Computed values

- o-HfO$_2$ (Pca2$_1$), neutral Hf monovacancy, 24-atom cell, O-rich growth conditions: GGA-PBE E$_{form}$ 5.33 eV
- MoSTe (R3m), two-dimensional crystal, 2-layer stack: DFT-LDA (remark: doubtful: the gap is so narrow that the bands may be crossed or inverted) computed energy band gap 0.10 eV
- Sn2STe (Cm), (010) surface, 8.5 Å film: HSE electron affinity (EA) 3.63 eV
- Ta$_2$WNb$_3$C$_3$N$_3$ (P31m): WC (remark: doubtful: it includes the strain energy of another functional's geometry) E$_f$ -0.85 eV per atom
- IrPtSi$_2$ (P2$_1$/m), (010) facet, 5.3 Å slab: GGA-PBEsol average distance from each atom to its closest neighbor 2.350 angstrom, distance between the top and bottom atomic planes of the slab 3.423 angstrom, minimum nearest-neighbour distance 2.313 angstrom
- TiGeSi, (010) slab, slab thickness of about 9 Å, indexed in the ordered cell, Ge atoms nearest the surface replaced with Pd: r²SCAN electronic density of states near the Fermi level (within about 0.2 eV) 0.667 states/eV per atom
- BaSrLiReO$_6$ (F$\bar{4}$3m): SevenNet-l3i5 (machine-learned potential) Voigt–Reuss–Hill shear modulus 42.60 GPa, modulus of elasticity (Hill average) 110.2 GPa, max. Γ phonon freq. (computed cell) 790.8 cm-1, Hill-averaged Poisson ratio 0.293, speed of sound (longitudinal, polycrystalline) 4.766 km/s, transverse elastic wave velocity in the polycrystal 2.577 km/s
- Y2HfZrO7 (Imma): SevenNet-l3i5 (machine-learned potential) bulk elastic modulus 167 GPa
- L10 CuNi: PET-OMat-S (machine-learned potential) Debye temperature derived from elastic moduli 407.6 K
- Pt2Mo-type VNi$_2$, (010) facet, 3.6 Å slab: GGA-PBEsol net magnetic moment μ 0.62 μB/atom
- PdZnAl$_4$ (R$\bar{3}$m), (11$\bar{2}$0) facet, 4.2 Å slab: r²SCAN (remark: doubtful: it includes the strain energy of another functional's geometry) surface energy σ 1.22 J m⁻²
- TaSiC$_2$ (P3m1), vanadium substitutional on Ta (site 2 of 2), x_V = 25%: GGA-PBEsol a-axis length 3.175 angstrom, c-axis lattice parameter 10.78 angstrom, ⟨d⟩ from the doped site to its 4 NNs 1.945 angstrom, ΔV$_{atom}$/V$_{atom}$ -2.979 %
- ordered HfSn$_{0.25}$Ge$_{0.25}$Si$_{0.5}$O$_4$ (P$\bar{4}$m2): HSE06@PBE computed energy band gap 5.58 eV
- B2NP (P3m1): GGA-PBEsol V/N 8.7 A^3/atom
- MnFe$_2$Ni$_9$ (P4/mmm): DFT-LDA electronic density of states near the Fermi level (within about 0.4 eV) 0.929 states/eV per atom, spin polarization near E$_F$ -28.36 %, largest atomic spin magnetic moment 2.986 μ_B
- Mg$_2$GeHfO$_6$ (R3), Bi substitutional on Hf, substituted fraction x = 1/4: GGA-PBE net spin magnetisation per cell 1 μ_B, largest atomic spin magnetic moment 0.189 μ_B